Computed values

transition-state theory on ωB97M(2)//PBE0-D3(BJ) predicts that the gas-phase reaction BH2(NHtBu) → BH2(NH2) + Me2C=CH2 (remark: not checked against measurements) has a log10(k∞/s⁻¹) at 200 °C of -23.3, a log10(k∞/s⁻¹) at 300 °C of -16.7 and a log10(k∞/s⁻¹) at 400 °C of -12.0.

HSE06 hybrid DFT predicts that H_i in low-density a-InGaZnO4 (ρ = 5.53 g/cm³) (remark: a learned potential made the glass; probably too shallow; leaves out levels buried in the valence band) has a std. dev. over sites of the occupied H KS level, charge -1 of 0.21 eV.

DD-PBE0 on HSE06 geometries gives a Ga antisite on the As site in zinc-blende gallium arsenide in F-43m (charge +1, spin 3/2, about Td symmetry, nucleus: Ga with 3 As at 2.44 Å and 1 Ga at 2.56 Å, 2.56 Å from the atom with the most spin, mean of 4 alike) (remark: the ground state is unsure) a net unpaired spin inside the atomic Voronoi polyhedron of 0.189 electrons.

r2SCAN molecular dynamics predicts that one impact of a neutral 15 eV Ar atom on Mo(110) without adsorbates (θi = 0° from the normal, aim point 0.1 Å off the center of the widest top-layer gap, impact parameter b = 1.56 Å (top Mo) and 1.72 Å (top Mo), T_slab = 0 K, depth = 0 at the topmost host atom, positive downward) (remark: one trajectory, not a mean) has a projectile depth after 49.9 fs of -0.67 Å, a projectile depth after 77.5 fs of -1.18 Å, a projectile depth after 96.1 fs of -1.83 Å, a projectile depth after 113.1 fs of -2.48 Å, a projectile depth after 129.8 fs of -3.12 Å and a projectile depth after 146.4 fs of -3.76 Å.

harmonic transition-state theory on RPBE//rev-vdW-DF2 predicts that Ir(C2H4)(acac)(ads) → Ir(C2H4)(ads) + acac(ads) on Ir(111) (acac: acetylacetonate) (remark: no saddle, and the path may rise further) has a log10 kf(200 °C) in s⁻¹ of 13.0, a log10 kf(300 °C) in s⁻¹ of 13.1, a log10 kf(400 °C) in s⁻¹ of 13.1 and a log₁₀(k_−1/s⁻¹), reverse step, per site with θ = 1 for each reacting adsorbate, T = 300 °C of 10.9.

rev-vdW-DF2 predicts that SiClN(C(CH3)(NCH3))(CH3) adsorbed on Ru/Si-terminated CsCl-type RuSi(110) has a minimum bond length from adsorbed-species nitrogen to surface silicon of 1.90 Å, a minimum bond length from adsorbed-species silicon to surface ruthenium of 2.34 Å, a d_min(Si_ads-Si_surf) of 2.78 Å, a r_max(C–N), adsorbate-internal bonds of 1.47 Å, a C–C bond length in the adsorbate of 1.50 Å and an intramolecular N–Si bond length of the adsorbed species of 1.85 Å.

transition-state theory on r2SCAN+rVV10 predicts that the etch step PF3(g) → F (on 1 Hf) + PF2 (on 1 O) (PF3 breaking its P-F bond) on bare amorphous HfO2 (1.19 nm² cell) (remark: not checked against measurements; a lower path may exist; one patch of a glass that a learned potential made) has a log10 k (k in s⁻¹) at 25 °C, starting from the adsorbed state of 10.5, a log10 k (k in s⁻¹) at 250 °C, starting from the adsorbed state of 11.3 and a log10 k (k in s⁻¹) at 600 °C, starting from the adsorbed state of 11.7.

r2SCAN meta-GGA predicts that Si substituting for Mo at the coincidence interface of tetragonal MoSi2(110) with Ta-terminated WC-type TaN(0001) (substituting on the most compressed Mo site, one antisite atom per 0.71 nm², matched at 4:9 surface cells, rotated by 0.1°, TaN strained by 2.8% and 2.5%) (remark: not checked against measurements; an idealized interface, with no sites tried inside the TaN) has a segregation energy relative to a substitutional site in bulk MoSi2 (negative = favorable segregation) of -0.53 eV.

optB88-vdW//rev-vdW-DF2 predicts that the reaction Mo(N(CH3)2)N* + H* → MoN* + HN(CH3)2* on Mo/N-terminated β-Mo2N(001) (remark: the same calculation in rev-vdW-DF2 missed its lab check; the saddle is only one stage's, and another may be higher; DFT didn't follow the whole path) has an activation barrier with respect to the separately adsorbed reactants of 1.75 eV.

HSE06 ΔSCF on r2SCAN geometries predicts that an O atom (of a hydroxyl; neighbours Zn at 1.97 Å (which has 4 O), In at 2.15 Å (5 O), Zn at 2.24 Å (4 O); H at 1.005 Å; 1.0 Å from the defect) at interstitial H (charge +1; as a hydroxyl; nearest metals Zn at 2.4 Å, In at 2.5 Å, Zn at 2.6 Å, In at 2.7 Å and Ga at 3.0 Å) in amorphous phase of In-Ga-Zn-O with 4:2:3 cation stoichiometry (remark: a learned potential made the glass; without the cell's charged background, about 0.2 eV higher per unit of positive charge) has an O 1s XPS binding energy shift vs. the mean over O atoms in the defect-free film of 1.58 eV.

ωB97M-V//ωB97X-D3(BJ) gives the dissociative (e,2e) ionization of gas-phase InH(NH2)2 to NH2⁺ and neutral InH(NH2) (remark: not checked against measurements) a minimum energy thermochemically required for the reaction at 0 K of 14.30 eV.

ωB97M(2)//PBE0-D3(BJ) predicts that the gas-phase reaction NbF4I → NbF4 + I (remark: not checked against measurements) has a ΔH_diss(298 K) of the bond of 209.4 kJ/mol.

r2SCAN meta-GGA gives an O vacancy (charge +1; the missing O was bonded to 1 Ga and 3 Zn; nearest metals Zn at 1.8 Å, Ga at 1.8 Å, Zn at 2.4 Å, Zn at 2.7 Å and Zn at 3.3 Å) in amorphous phase of In-Ga-Zn-O with 1:3:6 cation stoichiometry (remark: not checked against measurements; a learned potential made the glass; this form is never the stable one in HSE06) an In, Ga and H hyperfine-induced ESR width (SD of the full spectrum about its centre) of 56.5 mT, a standard deviation of the full EPR spectrum due to In, Ga and H hyperfine splittings excluding the largest-contributing nucleus of 3.6 mT and a spin-density participation ratio normalised to a cell of about 150 atoms of 0.052.

r2SCAN ΔSCF on r2SCAN+rVV10 geometries predicts that a Si atom (in SiH2; bonded to 2 H, and to 2 Si and Ti of the surface) of reacted SiH2I2 (split into SiH2 (on Si and Ti) and 2 × I (on Ti)) on pristine C54 TiSi2(001) (at a coverage of 0.64/nm²) (remark: not checked against measurements; the thin slab distorts; the surface is metastable, as it has a lower form; other products may be lower) has an EB(Si 2p3/2) + Φ(adsorbate-free surface) − EB(Si 2p3/2, Si bonded to 2 H and 2 I in SiH2I2 gas) of -4.86 eV, an initial-state contribution to the Si 2p3/2 core-level shift relative to Si bonded to 2 H and 2 I in gas-phase SiH2I2, after adding the work function of the adsorbate-free surface of -1.97 eV and a final-state (screening) part of the Si 2p3/2 shift (relative to Si bonded to 2 H and 2 I in gaseous SiH2I2, after adding the adsorbate-free surface's work function) of -2.89 eV.

r2SCAN+rVV10 predicts that a C atom (bonded to 2 C and O, and to Ta of the surface) of intact adsorbed acetylacetone (enol) on clean, distorted cubic TaN(100) surface (at a coverage of 0.65/nm²) (remark: the thin slab distorts; the surface is metastable, as it has a lower form; at best metastable, as a reacted form is lower) has a minimum bond distance r_min(C–C) of 1.49 Å, a C-C bond length (max) of 1.52 Å, a r(C-O) of 1.53 Å, a d(C–Ta_surf) of 2.31 Å and a height relative to the topmost heavy atom of the surface before adsorption of 1.5 Å.

harmonic transition-state theory on RPBE//rev-vdW-DF2 predicts that the elementary step CH3CCCCH3* → CH3CC* + CH3C* on NiAl(110) with mixed Al/Ni termination has a log10 kf(200 °C) in s⁻¹ of -0.2, a log10 kf(300 °C) in s⁻¹ of 2.2, a log10 kf(400 °C) in s⁻¹ of 3.9 and a log₁₀(k_−1/s⁻¹), reverse step, per site with θ = 1 for each reacting adsorbate, T = 300 °C of 3.9.

CCSD(T)//ωB97X-D3(BJ) gives the gas-phase EI fragmentation pathway HfCl2(NH2) + e⁻ → [HfCl2]⁺ + NH2 + 2e⁻ (remark: not checked against measurements) a minimum energy thermochemically required for the reaction at 0 K of 12.09 eV.

ωB97M-V//ωB97X-D3(BJ) predicts that the gas-phase dissociative electron attachment e⁻ + ZnCl2(NHMe2) → ZnCl(NHMe2)⁻ (as loosely held pieces) + Cl (remark: not checked against measurements) has a minimum energy thermochemically required for the reaction at 0 K of 2.95 eV.

r2SCAN+rVV10 predicts that a full inhibitor layer of 1-hexene (bound by BuCHCH2 → C6H11* + ½ H2) on bare Ru(0001) (1.57 nm² cell, 4.4 molecules per nm²) (remark: the full layer's count is a toss-up) has a mean interatomic distance of the C-Ru bonds to the surface of 2.17 Å, a mean Q_Bader of a molecule's largest adsorbed fragment of -0.49 e and a change in cell dipole moment relative to the uninhibited surface, positive with the positive end outward of 1.30 e Å.

DFT (PBEsol) predicts that the band of the bend of H bonded to two Ge (mixed with the bend of GeH bonded to two Ge; the lower in wavenumber of 2 such; one mode per cell) at the reacting site after the step H* + H* → H2(g) (with both atoms from the first of two neighbouring top atoms that aren't dimerised (GeH-H and GeH-H); each site atom also has an outer H) on hydrogen-covered 2×1 germanium (001) surface (2.6 nm² supercell) (remark: the product may have lower forms) has a harmonic wavenumber of 480 1/cm.

PBE0-D3(BJ)//ωB97X-D3(BJ) gives the bimolecular gas-phase exchange SiH2I2 + Al(CH3)3 → SiH2ICH3 + Al(CH3)2I (remark: not checked against measurements) an activation enthalpy at 298 K relative to the separated reactants on the singlet surface of 54.0 kJ/mol.

TASK predicts that interstitial H near the interface of SiO2 on Si(111) (2.5 Å into the Si from interface 2, bonded to 2 Si at charge +1, bonded to 1 Si at charge -1) (remark: one site in one model; the same calculation in HSE06 missed its lab check) has a Fermi energy relative to the Si VBM at which charge states +1 and -1 are equally stable of 0.62 eV.

r2SCAN+rVV10 gives TiO2 (anatase, 16 f.u.) with N on 1 of the O sites and 1 H in interstitial positions (lowest-energy ordering sampled, stress-free Pm structure) (remark: not checked against measurements) a calculated electronic band gap of 2.33 eV.

PBEsol on r2SCAN+rVV10 geometries predicts that a free-standing (-111) film of 6 cation layers cut from monoclinic (P21/c) HfO2 (bare, doped with 1 Mg for Hf and 1 O vacancy per 44 Å² cell, dopants in the outermost cation layer) (remark: the same calculation in r2SCAN+rVV10 missed its lab check) has a segregation energy from the film's middle (negative if favorable) of -1.708 eV per Mg.